Crystal; Case; Theory; Remark; Valence band maximum with respect to the top-surface vacuum level [eV]; Conduction band edge with respect to the vacuum level above the slab [eV]
WSe2/MoSe2/WSe2 trilayer with AbA BcB AbA stacking (bottom to top); stacking listed bottom to top, anions in uppercase, layers strained to a common in-plane lattice constant; LDA; not checked against measurements; -5.114; -4.077